Calculations on parallel bilayer BN on the sliding pathway with initial state Ab Bc and final state Ab Ca (with +2% biaxial strain applied, stacking notation starts at the bottom, capitals mark anions) with r²SCAN+rVV10 (remark: not checked against measurements) yield a maximum shear stress along the interlayer sliding path of 297 MPa, a 2D elastic tensor component C11 of one layer of 267.4 N/m and a 2D elastic tensor component C12 of one layer of 42.7 N/m.
Calculations on an antiparallel bilayer of SnS2 on GaS sliding from AbbA BaC to AbbA CbA stacking (stacking listed bottom to top, anions in uppercase, layers strained to a common in-plane lattice constant) with r²SCAN+rVV10 (remark: not checked against measurements; the shear stress is rough) yield a peak interlayer shear stress (out of AbbA BaC stacking) of 306 MPa.
Calculations on a parallel-oriented WS2 bilayer during a lateral shift of its top layer from AbA BcB to AbA CaC stacking (with +4% biaxial strain applied, stacking notation starts at the bottom, capitals mark anions) with r²SCAN+rVV10 (remark: not checked against measurements) yield a maximum shear stress along the interlayer sliding path of 453 MPa, a 2D elastic tensor component C11 of one layer of 119.6 N/m and a 2D elastic tensor component C12 of one layer of 27.4 N/m.
Calculations on the parallel HfS2 (top)/GaS (bottom) heterobilayer switched from AbbA BcA to AbbA CaB stacking by interlayer sliding (stacking listed bottom to top, anions in uppercase, layers strained to a common in-plane lattice constant) with LDA (remark: not checked against measurements) yield a peak interlayer shear stress (out of AbbA BcA stacking) of 421 MPa.
Calculations on a bilayer of MoSSe (S-Mo-Se from the bottom) on WSe2 sliding from AbA BcB to AbA CaC stacking (stacking listed bottom to top, anions in uppercase, layers strained to a common in-plane lattice constant) with LDA (remark: not checked against measurements) yield a peak interlayer shear stress (out of AbA BcB stacking) of 776 MPa.
Calculations on an antiparallel bilayer of GaS on H-MoTe2 sliding from AbA BaaB to AbA CbbC stacking (stacking listed bottom to top, anions in uppercase, layers strained to a common in-plane lattice constant) with r²SCAN+rVV10 (remark: not checked against measurements; the shear stress is rough) yield a peak interlayer shear stress (out of AbA BaaB stacking) of 396 MPa.
With r²SCAN+rVV10, we obtain for a parallel-oriented MoSe2 bilayer during a lateral shift of its top layer from AbA BcB to AbA CaC stacking (with +4% biaxial strain applied, stacking notation starts at the bottom, capitals mark anions) (remark: not checked against measurements) a maximum shear stress along the interlayer sliding path of 452 MPa, a 2D elastic tensor component C11 of one layer of 90.9 N/m and a 2D elastic tensor component C12 of one layer of 22.0 N/m.
With r²SCAN+rVV10, we obtain for an antiparallel bilayer of SnS2 on GaSe sliding from AbbA BaC to AbbA CbA stacking (stacking listed bottom to top, anions in uppercase, layers strained to a common in-plane lattice constant) (remark: not checked against measurements; the shear stress is rough) a peak interlayer shear stress (out of AbbA BaC stacking) of 307 MPa.
With LDA, we obtain for an antiparallel PtSe2-on-HfSe2 bilayer along the AbC AcB → AbC BaC sliding path (stacking listed bottom to top, anions in uppercase, layers strained to a common in-plane lattice constant) (remark: not checked against measurements) a peak interlayer shear stress (out of AbC AcB stacking) of 501 MPa.
With r²SCAN+rVV10, we obtain for a parallel bilayer of H-MoTe2 sliding from AbA BcB to AbA CaC stacking (at -1% biaxial strain, sites lettered from the bottom, anions in capitals) (remark: not checked against measurements) a maximum shear stress along the interlayer sliding path of 410 MPa, a 2D elastic tensor component C11 of one layer of 98.0 N/m and a 2D elastic tensor component C12 of one layer of 21.5 N/m.